First-principles data

Within DFT (r2SCAN), the (01-12) surface of Zr2N2Te (space group P-3m1) is found to have a work function of 4.72 eV. Within DFT (PBEsol), neodymium hexaboride (space group Pm$\bar{3}$m) is found to have a K$_0$ of 181 GPa. As measured, it has a bulk modulus of 205 GPa (200 K, from elastic constants). Within r2SCAN+rVV10, BeCdSiS$_4$ (space group I$\bar{4}$) is found to have a mean atomic volume of 19.9 A^3/atom. Within DFT (r2SCAN), GaInPtYb (space group Cmc2$_1$) is found to have a heat of formation of -0.86 eV/atom. AgCs$_2$SbTe$_4$ (space group Fddd) was studied in DFT (r2SCAN), where its theoretical density equals 4.94 g/cc, its formation energy ΔE$_{cp}$ relative to the most competing phases equals 39 meV/atom and its cohesive energy E$_c$ equals 2.59 eV/atom. Within r2SCAN+rVV10, the InTe$_3$ (102) surface (space group P4/nmm) is found to have a surface energy γ of 0.26 J m-2. Within r2SCAN+rVV10, CaBiSbO6 (space group P312) is found to have a theoretical density of 6.20 g/cc, a formation energy ΔE$_{cp}$ relative to the most competing phases of 50 meV/atom and a cohesive energy E$_c$ of 4.53 eV/atom. ThSiS$_4$ (space group P2$_1$/c) was studied in DFT (PBEsol), where its calculated direct band gap equals 2.22 eV and its calculated E$_{gap}$ with SO coupling equals 2.10 eV. CaAcSi2 (space group Amm2) was studied in DFT (r2SCAN), where its modulus of rigidity (G) equals 38 GPa and its elastic modulus equals 94 GPa. Within DFT (r2SCAN), IrBa$_5$O$_8$ (space group P$\bar{1}$) is found to have a heat of formation of -2.36 eV/atom. Within r2SCAN+rVV10, the Cd$_3$Hg$_2$CaF$_{12}$ (001) surface (space group Pmm2) is found to have a surface energy γ of 0.73 J m-2. Within DFT (r2SCAN), rock-salt titanium(III) nitride (space group Fm$\bar{3}$m) is found to have a magnetic moment per atom of 0.00 μB/atom. Within DFT (r2SCAN), the (001) surface of CaTiN2 (space group P4/nmm) is found to have a surface energy γ of 1.07 J m-2. Al$_5$GeP$_4$ (space group R3m) was studied in DFT (r2SCAN), where its magnetic moment per atom equals 0.00 μB/atom. Within DFT (r2SCAN), the Mo$_2$HfN$_4$ (121) surface (space group Pnnm) is found to have a surface energy γ of 2.26 J m-2. Within DFT (r2SCAN), the Nb$_4$GaS$_8$ (11$\bar{2}$0) surface (space group R3m) is found to have a surface energy γ of 0.85 J m-2.